| formula | symmetry | case | method | remark | result |
|---|---|---|---|---|---|
| Co2AgAl | P3m1 | +2% uniaxial strain along [1-100] | HSE06 | - | mean density of states in a window of roughly ±0.2 eV centred on EF 0.186 states/eV per atom; spin polarization ratio near the Fermi energy 3.48 %; maximum spin magnetic moment on a single atom 2.351 Bohr magnetons; total energy per atom referenced to zero strain 2.244 meV/atom; stress along the uniaxial loading direction (positive for tension) 2.699 GPa |
| Al2B3As3Sb2 | Imm2 | pressurized to 16 GPa | r2SCAN | doubtful: the k-mesh, or the interpolation on it, may be too coarse | mean density of states in a window of roughly ±0.2 eV centred on EF 0.172 states/eV per atom |
| V3Nb3Ir2 | R32 | - | HSE06 | - | mean density of states in a window of roughly ±0.2 eV centred on EF 0.375 states/eV per atom |
| Ca2RuZn3 | R-3m | - | vdW-DF-C09 | - | mean density of states in a window of roughly ±0.2 eV centred on EF 0.487 states/eV per atom |
| VWPd2 | Cmmm | - | rMS-RPBEl | - | mean density of states in a window of roughly ±0.2 eV centred on EF 0.862 states/eV per atom; mean magnitude of the group velocity on the Fermi surface 3.588 10⁵ m/s |
| Lu4Ir2AgAuC2 | I4/mmm | strained +1.12% in shear between [100] and [001] | r2SCAN | - | mean density of states in a window of roughly ±0.2 eV centred on EF 0.244 states/eV per atom; total energy per atom referenced to zero strain 0.335 meV/atom; tangential stress 0.528 GPa |
| Zr2Ga | I4/mcm | - | r2SCAN | - | mean density of states in a window of roughly ±0.2 eV centred on EF 0.919 states/eV per atom |
| VTe2 | P-3m1 | strained +2.4% in shear between [1-100] and [0001] | LDA | - | mean density of states in a window of roughly ±0.2 eV centred on EF 0.845 states/eV per atom; mean magnitude of the group velocity on the Fermi surface 3.039 10⁵ m/s; maximum spin magnetic moment on a single atom 0.000 Bohr magnetons; spin polarization ratio near the Fermi energy 34.93 % |
| Cu3Au-type Pt3Sn | - | - | rMS-RPBEl | - | mean density of states in a window of roughly ±0.2 eV centred on EF 0.311 states/eV per atom; mean magnitude of the group velocity on the Fermi surface 3.214 10⁵ m/s |
| RuSi | Pnma | in the PtSi lattice | PBEsol | - | mean density of states in a window of roughly ±0.2 eV centred on EF 0.917 states/eV per atom |
| TaZrC2 | R3m | - | optB88-vdW | - | mean density of states in a window of roughly ±0.2 eV centred on EF 0.474 states/eV per atom; mean magnitude of the group velocity on the Fermi surface 3.595 10⁵ m/s |
| TaPtS3Se | P3m1 | - | r2SCAN+SOC | - | mean density of states in a window of roughly ±0.2 eV centred on EF 0.342 states/eV per atom |